First-principles data

1. potassium vanadium antimonide KV<sub>3</sub>Sb<sub>5</sub> (space group P6/mmm), antimony-site gallium (Ga<sub>Sb</sub>) (6-fold site), 1/15 substitution: r2SCAN a-axis lattice constant 5.436 angstrom, c-axis length 9.201 angstrom, average nearest-neighbor distance at the 6-coordinate dopant site 2.710 angstrom, atomic volume change ΔΩ/Ω<sub>0</sub> -0.906 %
2. Co2Pd6Ni (space group Fmmm): PBEsol a-axis lattice constant 3.802 angstrom, cell parameter along the b axis 11.06 angstrom, c-axis length 11.42 angstrom, D<sub>calc</sub> 11.28 g/cm³, average nearest-neighbor distance 2.557 angstrom, shortest interatomic distance d<sub>min</sub> 2.550 angstrom
3. scandium osmium telluride Sc<sub>6</sub>OsTe<sub>2</sub> (space group P-62m), tellurium-site phosphorus (P<sub>Te</sub>), 1/6 substitution: r2SCAN a-axis lattice constant 7.616 angstrom, c-axis length 3.913 angstrom, average nearest-neighbor distance at the 9-coordinate dopant site 2.871 angstrom, atomic volume change ΔΩ/Ω<sub>0</sub> -1.702 %
4. Ti-Co-Cu-Al compound Ti<sub>2</sub>CoCu<sub>3</sub>Al<sub>2</sub> (space group Pm), aluminum-site zinc (Zn<sub>Al</sub>) (5-fold site), 1/8 substitution: r2SCAN a-axis lattice constant 5.637 angstrom, cell parameter along the b axis 3.265 angstrom, c-axis length 5.806 angstrom, atomic volume change ΔΩ/Ω<sub>0</sub> -0.173 %
5. Pd-Sn compound Pd<sub>2</sub>Sn (space group P-62m): r2SCAN a-axis lattice constant 7.401 angstrom, c-axis length 3.223 angstrom, D<sub>calc</sub> 10.80 g/cm³, average nearest-neighbor distance 2.693 angstrom, shortest interatomic distance d<sub>min</sub> 2.644 angstrom; vs measured: Pd2Sn (paolovite, Pnma): density 11.08 g/cm³ (calculated from cell, X-ray)
6. Ir3Co4Ag (space group P2/m): PBEsol a-axis lattice constant 4.515 angstrom, cell parameter along the b axis 5.295 angstrom, c-axis length 4.519 angstrom
7. uranium cobalt arsenide UCoAs<sub>2</sub> (space group P4/nmm), uranium-site lanthanum (La<sub>U</sub>), 1/8 substitution: PBEsol a-axis lattice constant 3.926 angstrom, c-axis length 8.913 angstrom, average nearest-neighbor distance at the 12-coordinate dopant site 3.036 angstrom, atomic volume change ΔΩ/Ω<sub>0</sub> 1.807 %
8. zirconium silicide ZrSi<sub>2</sub> (space group C2/c), zirconium-site cadmium (Cd<sub>Zr</sub>), 1/10 substitution: r2SCAN a-axis lattice constant 3.695 angstrom, cell parameter along the b axis 15.11 angstrom, c-axis length 3.659 angstrom, average nearest-neighbor distance at the 10-coordinate dopant site 2.891 angstrom, atomic volume change ΔΩ/Ω<sub>0</sub> 1.620 %